Simulation summary

PBEsol run on trigonal Al₃PAs₂ (space group P3m1, trigonal), under biaxial strain of +2.4% in the (0001) plane finished: lowest optical phonon at the zone centre (negative if imaginary) = 67.04 cm⁻¹, mean electronic relative permittivity = 9.327
PBEsol run on monoclinic Fe₃AuAlB₇ (space group Pm, monoclinic) finished: density of states within about 0.4 eV of the Fermi level = 0.358 states/eV per atom, spin polarisation near the Fermi level = 0.01 %, largest spin moment on one atom = 0.147 μB